According to r²SCAN+U+rVV10, CuMn5Cl12 (space group C2/m) has a nearest neighbours (Cu–Cl) of 2.35 Å and a nearest neighbours (Mn–Cl) of 2.48 Å. According to r²SCAN, monoclinic GeO₈RuY₂ (space group #5) has a nearest neighbours (Ge–O) of 1.75 Å, a nearest neighbours (Ru–O) of 1.81 Å and a nearest neighbours (Y–O) of 2.24 Å. At the r²SCAN level, monoclinic In₅S₈Tl (space group #8) shows a nearest neighbours (In–S) of 2.44 Å and a nearest neighbours (Tl–S) of 3.24 Å. According to r²SCAN+rVV10, cubic AmCl₆CuFr₂ (space group #225) has a nearest neighbours (Cu–Cl) of 2.51 Å, a nearest neighbours (Am–Cl) of 2.73 Å and a nearest neighbours (Fr–Cl) of 3.71 Å. According to r²SCAN, orthorhombic barium tellurite (BaTeO₃) (space group #62) has a nearest neighbours (Te–O) of 1.87 Å and a nearest neighbours (Ba–O) of 2.67 Å. According to r²SCAN, monoclinic C₃Ge₃Ti₄V₂ (space group #15) has a nearest neighbours (V–C) of 2.04 Å, a nearest neighbours (Ti–C) of 2.12 Å and a nearest neighbours (V–Ge) of 2.66 Å. At the r²SCAN level, Mg2NiPd (space group P4/mmm) shows a nearest neighbours (Mg–Ni) of 2.64 Å and a nearest neighbours (Mg–Pd) of 2.71 Å. At the r²SCAN level, YbPt(CO3)2 (space group P-1) shows a nearest neighbours (C–O) of 1.27 Å, a nearest neighbours (Pt–O) of 2.04 Å and a nearest neighbours (Yb–O) of 2.37 Å. According to r²SCAN, rhombohedral In₂Pd₃Se₂ (space group #166) has a nearest neighbours (Pd–Se) of 2.45 Å and a nearest neighbours (Pd–In) of 2.89 Å. According to r²SCAN+rVV10, triclinic C₁₆H₂₀Br₄CdN₆O₈ (space group #2) has a nearest neighbours (Cd–O) of 2.31 Å. According to r²SCAN, orthorhombic AuPt₅Sc₂ (space group #55) has a nearest neighbours (Sc–Pt) of 2.78 Å, a nearest neighbours (Pt–Pt) of 2.81 Å and a nearest neighbours (Pt–Au) of 2.83 Å. According to r²SCAN, VZnGa (space group P4/nmm) has a nearest neighbours (V–V) of 2.62 Å, a nearest neighbours (V–Ga) of 2.63 Å and a nearest neighbours (Zn–Ga) of 2.69 Å.